Calculated properties

Compound & Space group & Case & Method & Result & measured \\
\hline
calcium cadmium oxide (Ca2CdO3) & P-3m1 & at the lattice parameters of Ca2MgO3 & LDA & frequency of the lowest Γ-point optical mode (negative values denote imaginary frequencies) 138.5 cm-1; mean clamped-ion dielectric constant 4.352; static refractive index n(0) averaged over directions 2.086; birefringence (ne − no) -0.017 & - \\
cesium iridium sulfide (CsIrS2) & R-3m & - & r²SCAN & computed band gap 1.46 eV & - \\
potassium sodium thallium silicide (KNaTl2Si2) & P4mm & - & GGA-PBEsol & volume 27.5 A^3/atom & - \\
silver platinum antimonide (AgPtSb) & F-43m & - & LDA & average DOS within approximately ±0.2 eV of the Fermi level 0.477 states/eV per atom; average vF 8.410 10⁵ m/s; ħω_p (directional average) 6.794 eV; ⟨ρλ⟩ (orientational average) 9.371 10⁻¹⁶ Ω m² & - \\
LaCuAs & P-6m2 & - & GGA-PBEsol & formation enthalpy -0.94 eV/atom & - \\
GaP (gallium phosphide) & P63/mmc & at p = 2 GPa & r²SCAN & a-axis length 3.575 Å; lattice constant c 5.992 Å; calculated density 5.042 g/cc; average nearest-neighbor distance 2.550 Å; average distance from the Ga site to its 6 nearest neighbors 2.550 Å & GaP (zincblende, F-43m) at ambient pressure: density = 4.13 g/cm³ (300 K) \\
wurtzite beryllium selenide & - & (11-20) in-plane biaxial strain of +3% & r²SCAN & a-axis length 3.714 Å; lattice constant c 6.191 Å; calculated density 4.037 g/cc; average nearest-neighbor distance 2.252 Å; minimum first-shell coordination distance d_min of Se 2.252 Å; largest Se–ligand distance in the first coordination shell 2.307 Å & unstrained BeSe (sphalerite, F-43m): density = 4.315 g/cm³ \\
intermetallic MgMoRuIr & F-43m & - & r²SCAN & computed band gap 0.00 eV & - \\
hafnium zirconium molybdenum nitride (Hf2Zr3MoN6) & P-62m & - & LDA & average DOS within approximately ±0.4 eV of the Fermi level 0.362 states/eV per atom & - \\
copper telluride (Cu3Te2) & P4mm & - & GGA-PBEsol & ρab (phonon-limited, 300 K) 21.79 μΩ cm; phonon-induced electrical resistivity in the c direction at 300 K 31.24 μΩ cm; λ 0.308; 300 K electron mean free path 8.136 nm & - \\
magnesium cadmium palladium silicide (MgCdPd3Si) & R3m & -1.6% axial strain in the [1-100] direction & vdW-DF3-opt2 & volume 16.2 A^3/atom & - \\
CaPb4Se2S3 & C2/m & - & GGA-PBEsol & formation enthalpy -0.86 eV/atom & - \\